Simulation summary

Q: What does DFT (r2SCAN) give for trigonal CuO$_3$Zn$_2$ (P3m1)?
A: The formation enthalpy is -1.27 eV atom⁻¹.

Task: estimate the DFT (PBE) result for hexagonal HgNaP (P6$_3$mc) (remark: doubtful: it includes the strain energy of another functional's geometry).
Answer: formation enthalpy -0.19 eV atom⁻¹

Task: estimate the DFT (PBE) result for hexagonal CoRu$_3$ (P$\bar{6}$m2) (remark: doubtful).
Answer: formation enthalpy 0.16 eV atom⁻¹

Q: What does DFT (PBE) give for orthorhombic Ho$_3$Sn$_6$V$_2$ (Pmmn)?
A: The formation enthalpy is -0.34 eV atom⁻¹.

Task: estimate the DFT (PBEsol) result for HfZr2TiSi8 (Cm).
Answer: formation enthalpy -0.70 eV atom⁻¹

Task: estimate the DFT (PBE) result for KSrLaWO6 (F-43m).
Answer: formation enthalpy -2.64 eV atom⁻¹

Q: What does DFT (PBE) give for orthorhombic Al$_2$O$_5$Si (Cmcm) (remark: doubtful: it includes the strain energy of another functional's geometry)?
A: The formation enthalpy is -2.75 eV atom⁻¹.
When Al2O5Si (phase not stated) is measured, the formation enthalpy is -619.5 kcal/mol (298 K).

Task: estimate the DFT (r2SCAN) result for monoclinic HfO$_3$Zn (Cm) (remark: doubtful: it includes the strain energy of another functional's geometry).
Answer: formation enthalpy -2.74 eV atom⁻¹

Task: estimate the r2SCAN+D3(BJ) result for trigonal Se$_5$TeZr$_3$ (P3m1).
Answer: formation enthalpy -1.49 eV atom⁻¹

Q: What does MS2 give for a sheet of MoNbS$_2$Se$_2$ (remark: doubtful: it includes the strain energy of another functional's geometry)?
A: The formation enthalpy is -0.89 eV atom⁻¹.

Q: What does DFT (PBEsol) give for rhombohedral ordered In$_{0.5}$AlGa$_{0.5}$O$_3$ (R3)?
A: The formation enthalpy is -2.39 eV atom⁻¹.

Task: estimate the DFT (PBE) result for 2H-CSi (P6$_3$mc) (starting from the wurtzite structure).
Answer: formation enthalpy -0.27 eV atom⁻¹
Experimentally, CSi (phase not stated) has a formation enthalpy of -65.3 kJ/mol (298 K).

Q: What does RPBE give for trigonal CdCu$_2$O$_3$ (P3m1)?
A: The formation enthalpy is -0.46 eV atom⁻¹.

Q: What does PW91 give for tetragonal CsO$_6$Ti$_2$Y (P4/mmm) (remark: doubtful: it includes the strain energy of another functional's geometry)?
A: The formation enthalpy is -2.87 eV atom⁻¹.

Task: estimate the WC result for orthorhombic ordered Sb$_{0.5}$P$_{0.5}$AsGa (Imm2) (remark: doubtful: it includes the strain energy of another functional's geometry).
Answer: formation enthalpy 0.02 eV atom⁻¹

Q: What does SevenNet-l3i5 (machine-learned potential) give for trigonal CsF$_6$NaSn (P3m1)?
A: The formation enthalpy is -2.70 eV atom⁻¹.

Task: estimate the RPBE result for monoclinic ordered Mg$_{0.5}$Zn$_{0.5}$O (Cm) (Cm-ordered, unlike-pair fraction 56%).
Answer: formation enthalpy -1.98 eV atom⁻¹

Task: estimate the DFT (r2SCAN) result for monoclinic ordered Sc$_{0.875}$Ga$_{0.125}$N (C2/m) (remark: doubtful: it includes the strain energy of another functional's geometry).
Answer: formation enthalpy -1.92 eV atom⁻¹

Q: What does DFT (PBEsol) give for tetragonal O$_6$SnSrZr$_2$ (P4/mmm)?
A: The formation enthalpy is -2.89 eV atom⁻¹.

Task: estimate the DFT (PBEsol) result for NaMoC3 (Pm-3m) (remark: doubtful: it includes the strain energy of another functional's geometry).
Answer: formation enthalpy 1.51 eV atom⁻¹

Task: estimate the WC result for tetragonal CdF$_4$Sr (P4/mmm).
Answer: formation enthalpy -3.01 eV atom⁻¹

Task: estimate the DFT (PBE) result for cubic InIrP (F$\bar{4}$3m).
Answer: formation enthalpy 0.02 eV atom⁻¹

Task: estimate the DFT (r2SCAN) result for SbB5P6 (Cm) (remark: doubtful: it includes the strain energy of another functional's geometry).
Answer: formation enthalpy -0.14 eV atom⁻¹

Task: estimate the MACE-MPA-0 (machine-learned potential) result for α-CTa$_2$.
Answer: formation enthalpy -0.64 eV atom⁻¹
Measurements on CTa2 (P-3m1) find a formation enthalpy of -197.5 kJ/mol (298 K).

Q: What does DFT (r2SCAN) give for rhombohedral As$_2$PbSi (R3m) (remark: doubtful: it includes the strain energy of another functional's geometry)?
A: The formation enthalpy is 0.03 eV atom⁻¹.

Q: What does DFT (PBEsol) give for monoclinic ordered Al$_{0.5}$Ga$_{1.5}$O$_3$ (Cm)?
A: The formation enthalpy is -2.24 eV atom⁻¹.

Q: What does DFT (PBEsol) give for monoclinic CoNi$_2$Ru (C2/m)?
A: The formation enthalpy is 0.13 eV atom⁻¹.

Q: What does DFT (PBE) give for trigonal Ge$_7$Pb (P3m1)?
A: The formation enthalpy is 0.11 eV atom⁻¹.

Task: estimate the DFT (r2SCAN) result for tetragonal HfSi$_3$V$_4$ (I4/mcm).
Answer: formation enthalpy -0.45 eV atom⁻¹

Task: estimate the PBE+D3(BJ) result for trigonal S$_2$Se$_2$VZr (P$\bar{3}$m1).
Answer: formation enthalpy -1.05 eV atom⁻¹

Task: estimate the DFT (PBEsol) result for monoclinic ordered PbMgS$_{1.75}$Se$_{0.25}$ (Cm).
Answer: formation enthalpy -0.86 eV atom⁻¹

Task: estimate the PET-OMat-S (machine-learned potential) result for Pb2SeTe (P3m1).
Answer: formation enthalpy -0.39 eV atom⁻¹